First-principles data

According to r2SCAN+rVV10, a C atom (bonded to 2 H, O and C; one of 3 alike) of intact adsorbed (3-aminopropyl)triethoxysilane on Ru(0001)-p(2×2)-O (θ = 1/4, hcp sites) (coverage 0.57 per nm²) has a minimum C–H bond length of 1.09 angstrom, a maximum bond distance r$_{max}$(C–H) of 1.10 angstrom, a C–O bond length of 1.44 angstrom, a bond distance R(C–C) of 1.51 angstrom and a perpendicular height above the outermost heavy atom of the adsorbate-free substrate of 3.7 angstrom. At the HSE06 ΔSCF on r2SCAN geometries level, a Rh$_{\mathrm{Mg}}$ center in magnesium oxide (Fm-3m, no. 225) (charge +1, atom: Mg with 6 O at 2.07 to 2.15 Å, 4.2 Å from the defect) (remark: such values missed their lab check, which had only other elements; the frozen core may make Mg's shifts 10 to 20% too large) shows a binding-energy shift of the Mg 2p photoemission peak from its position in the defect-free material of 0.41 eV. According to r2SCAN molecular dynamics, the recoil ejection of ZrF from the surface of fluorine-modified monoclinic ZrO$_{2}$(-111) (formerly bare, O substituted by 2 F, 0.8 per nm²) (kick along the outward normal to the group ZrF as a whole with ligands that it shared with its neighbours, which has 5 Zr-O, 1 Zr-F and 1 F-Zr bonds to the surface and whose Zr lies 1.15 Å below the highest atom, 1.33 nm² cell at 0 K, one trajectory after a recoil of 21.11 eV) (remark: may be off, as the trajectory didn't conserve energy well) has a change in potential energy ΔU at t = 8.81 fs of 1.83 eV, a change in potential energy ΔU at t = 18.42 fs of 4.64 eV, a change in potential energy ΔU at t = 29.01 fs of 7.01 eV, a change in potential energy ΔU at t = 39.51 fs of 9.30 eV, a change in potential energy ΔU at t = 55.5 fs of 10.67 eV and a change in potential energy ΔU at t = 75.87 fs of 11.42 eV. According to RPBE//rev-vdW-DF2, SiHCl$_{3}$(ads) on C54-TiSi$_{2}$(111) (Si-term., 13.2 F/nm² preadsorbed) (1.36 nm² cell) (remark: the same calculation in rev-vdW-DF2 missed its lab check on clean surfaces; the surface itself rearranges; the layer rearranges into a lower form than its reference; the search may have missed a lower arrangement of the layer; may include a further rebuilding of the surface; the layer is metastable) has a chemisorption or physisorption energy (negative if bound) of 0.24 eV.